Computed values

According to RPBE, a (110) slab of orthorhombic CoIrB4 in Pmm2 has an adsorption energy of whole CO2 in RPBE of -0.40 eV.
At the r2SCAN+rVV10 level, the (10-1) surface of MgZn2SnPN5 in P21 shows a surface energy of 1.75 J/m2.
According to r²SCAN, triclinic Rb3MnRh2Sn5O16 in P-1 has a net moment of 0.00 μB/atom.
According to r2SCAN+rVV10, tetragonal BaBe2N2 in I4/mcm has a volume of 13.3 Å³/atom.
At the the study of adsorption in HSE06 (starting from r2SCAN's structures) level, the (001) surface of Sc2GeSe in P4/nmm shows an adsorption energy of O by HSE06 of 0.98 eV.
According to r²SCAN, rhombohedral CaHf6C5Bi2 in R-3m has a density of 11.50 g/cm³, an energy above competing phases of 133 meV/atom, a cohesive energy of 6.79 eV/atom and a states at Fermi level of 0.34 per eV per atom.
At the r²SCAN level, orthorhombic ordered HfGe0.5Si0.5 in Pmma shows a shear modulus of 85 GPa and a Young's modulus of 214 GPa.
At the r²SCAN level, Ti2Ir2Au2Al in Immm shows a volume of 15.3 Å³/atom.
At the r²SCAN level, orthorhombic OsGaAl in Fdd2 shows a bulk modulus of 206 GPa.
At the r2SCAN+rVV10 level, NaAl2SnP3 in R3m shows a calculated band gap of 1.32 eV.
At the HSE level, a neutral O vacancy in Zn2In2O5 in R3m shows a change of the net moment by a vacancy of 0.00 μB.
At the r²SCAN level, Ti2AsH in Cmcm shows a volume of 12.8 Å³/atom.
At the r²SCAN level, monoclinic La7Sc8ThO24 in Pm shows a bulk modulus of 167 GPa.
At the r2SCAN+rVV10 level, BaPbSnTeSe2 in Cm shows a density of 6.40 g/cm³, an energy above competing phases of 53 meV/atom and a cohesive energy of 3.87 eV/atom.
According to r²SCAN, rhombohedral CaSmHf3N5 in R3m has a bulk modulus of 205 GPa.
At the r²SCAN level, orthorhombic CuInTiS3 in Cmcm shows an energy of formation of -0.93 eV/atom.
At the r²SCAN level, a (101) slab of orthorhombic Sr2Pt in Pnma shows a work function of 2.67 eV.
According to r2SCAN+rVV10, Sc5SiTe5 in C2/m has an energy of formation of -1.31 eV/atom.
At the the study of adsorption in HSE06+D4 (starting from r2SCAN's structures) level, a (02-21) slab of trigonal Sr2BeZn3P4 in P-3m1 shows an adsorption energy of CO by HSE06+D4 of -0.59 eV.
At the r²SCAN level, Mg3WO6 in R3 shows a bulk modulus of 157 GPa.
At the r²SCAN level, orthorhombic Co12Ni9Te4 in Cmcm shows a density of 8.09 g/cm³, an energy above competing phases of 42 meV/atom, a cohesive energy of 4.34 eV/atom and a states at Fermi level of 0.59 per eV per atom.
According to GGA-PBEsol, the (001) surface of BaIrAs2 in Cmcm has a work function of 3.45 eV.
According to r²SCAN, Hf3Bi2N2 in P63/mmc has an energy of formation of -1.08 eV/atom.
At the r²SCAN level, a (111) slab of CsCl-type LuRh shows a work function of 3.50 eV.